Computed values

Ir4 cluster adsorbed on clean GaN(10-10), lowest-energy geometry found, no chemical reaction with the support by HSE06+D3(BJ)//r²SCAN+rVV10 (remark: the same calculation in r2SCAN+rVV10 missed its lab check; a larger cell may hold a lower, longer shape; the flat form isn't level) => E$_{b}$ = [n E$_{adatom}$/slab − E$_{cluster}$/slab − (n − 1) E$_{slab}$]/n 1.34 eV, average binding energy per atom of the supported cluster, free-atom reference (positive = bound) 4.90 eV, fragmentation energy, N → 2 + 2 atoms, both fragments adsorbed 1.62 eV
a 5-atom Ru cluster on bare TiN(111), ending in Ti, lowest form found, unreacted with the surface by PBEsol (remark: the same calculation in r2SCAN+rVV10 missed its lab check; includes a change of the slab's own moment; a much lower form may have been missed; a larger cell may hold a lower, longer shape; the program warned about an electronic state; the slab's magnetism may be an artefact) => E$_{b}$ = [n E$_{adatom}$/slab − E$_{cluster}$/slab − (n − 1) E$_{slab}$]/n -0.03 eV, reaction energy for cluster(N) → cluster(N−1) + isolated adatom, all adsorbed -0.09 eV
gold cluster (n = 5) on a bare alpha-phase Al$_{2}$O$_{3}$(0001) substrate, lowest-energy geometry found, no chemical reaction with the support by rev-vdW-DF2 (remark: the same calculation in r2SCAN+rVV10 missed its lab check; the flat form isn't level) => E$_{b}$ = [n E$_{adatom}$/slab − E$_{cluster}$/slab − (n − 1) E$_{slab}$]/n 1.27 eV, reaction energy for cluster(N) → cluster(N−1) + isolated adatom, all adsorbed 1.27 eV, energy per atom relative to the bulk metal 1.08 eV, average binding energy per atom of the supported cluster, free-atom reference (positive = bound) 2.29 eV, fragmentation energy, N → 3 + 2 atoms, both fragments adsorbed 0.94 eV
Cu_4 on monolayer h-BN, lowest-energy geometry found, no chemical reaction with the support by HSE06+D3(BJ)//r²SCAN+rVV10 (remark: the same calculation in r2SCAN+rVV10 missed its lab check) => E$_{b}$ = [n E$_{adatom}$/slab − E$_{cluster}$/slab − (n − 1) E$_{slab}$]/n 1.37 eV, average binding energy per atom of the supported cluster, free-atom reference (positive = bound) 1.61 eV, fragmentation energy, N → 2 + 2 atoms, both fragments adsorbed 1.07 eV
a 3-atom Ir cluster on graphene, lowest form found, unreacted with the surface by PBEsol (remark: the same calculation in r2SCAN+rVV10 missed its lab check) => E$_{b}$ = [n E$_{adatom}$/slab − E$_{cluster}$/slab − (n − 1) E$_{slab}$]/n 2.26 eV, reaction energy for cluster(N) → cluster(N−1) + isolated adatom, all adsorbed 3.28 eV, energy per atom relative to the bulk metal 4.29 eV, average binding energy per atom of the supported cluster, free-atom reference (positive = bound) 4.08 eV
2-atom Cu cluster on bare bixbyite In2O3(111), lowest-energy geometry found, no chemical reaction with the support by rev-vdW-DF2 (remark: the same calculation in r2SCAN+rVV10 missed its lab check; rests on an intact structure that is metastable against reacting with the surface) => E$_{b}$ = [n E$_{adatom}$/slab − E$_{cluster}$/slab − (n − 1) E$_{slab}$]/n -0.28 eV, reaction energy for cluster(N) → cluster(N−1) + isolated adatom, all adsorbed -0.57 eV, energy per atom relative to the bulk metal 1.19 eV, average binding energy per atom of the supported cluster, free-atom reference (positive = bound) 2.41 eV
a 4-atom Ti cluster on monolayer WS2, lowest form found, unreacted with the surface by HSE06+D3(BJ)//r²SCAN+rVV10 (remark: the same calculation in r2SCAN+rVV10 missed its lab check) => E$_{b}$ = [n E$_{adatom}$/slab − E$_{cluster}$/slab − (n − 1) E$_{slab}$]/n 1.12 eV, average binding energy per atom of the supported cluster, free-atom reference (positive = bound) 2.95 eV
a 6-atom Ru cluster on monolayer WSe2, lowest form found, unreacted with the surface by HSE06+D3(BJ)//r²SCAN+rVV10 (remark: the same calculation in r2SCAN+rVV10 missed its lab check; its magnetic state differs between methods) => E$_{b}$ = [n E$_{adatom}$/slab − E$_{cluster}$/slab − (n − 1) E$_{slab}$]/n 1.23 eV, average binding energy per atom of the supported cluster, free-atom reference (positive = bound) 3.38 eV
a 6-atom Rh cluster on Ag(111), lowest form found, unreacted with the surface by RPBE (remark: the same calculation in r2SCAN+rVV10 missed its lab check) => E$_{b}$ = [n E$_{adatom}$/slab − E$_{cluster}$/slab − (n − 1) E$_{slab}$]/n 1.28 eV, reaction energy for cluster(N) → cluster(N−1) + isolated adatom, all adsorbed 1.67 eV, energy per atom relative to the bulk metal 1.46 eV, average binding energy per atom of the supported cluster, free-atom reference (positive = bound) 3.53 eV, fragmentation energy, N → 4 + 2 atoms, both fragments adsorbed 1.90 eV, fragmentation energy, N → 3 + 3 atoms, both fragments adsorbed 2.02 eV
a 2-atom W cluster on 4H-SiC(0001), with one H on each top Si atom, lowest form found, including any reaction with the surface by HSE06+D3(BJ)//r²SCAN+rVV10 (remark: the same calculation in r2SCAN+rVV10 missed its lab check; it reacts with the surface, and a lower structure may well be missing; the program warned about an electronic state) => E$_{b}$ = [n E$_{adatom}$/slab − E$_{cluster}$/slab − (n − 1) E$_{slab}$]/n 1.40 eV
In2/H-Si(111), with one H on every top Si atom, lowest-energy geometry found, no chemical reaction with the support by PBEsol (remark: the same calculation in r2SCAN+rVV10 missed its lab check; rests on an intact structure that is metastable against reacting with the surface) => E$_{b}$ = [n E$_{adatom}$/slab − E$_{cluster}$/slab − (n − 1) E$_{slab}$]/n 0.13 eV, reaction energy for cluster(N) → cluster(N−1) + isolated adatom, all adsorbed 0.26 eV, average binding energy per atom of the supported cluster, free-atom reference (positive = bound) 1.22 eV
SiO$_{2}$(101)-supported Mo_2 (α-cristobalite phase, 2.4 –OSiMe3 and 2.4 –OH per nm² of surface), lowest-energy geometry found, no chemical reaction with the support by rev-vdW-DF2 (remark: the same calculation in r2SCAN+rVV10 missed its lab check; an atom lies within the surface; may include a change of the surface itself; rests on an intact structure that is metastable against reacting with the surface) => E$_{b}$ = [n E$_{adatom}$/slab − E$_{cluster}$/slab − (n − 1) E$_{slab}$]/n 2.22 eV, reaction energy for cluster(N) → cluster(N−1) + isolated adatom, all adsorbed 4.43 eV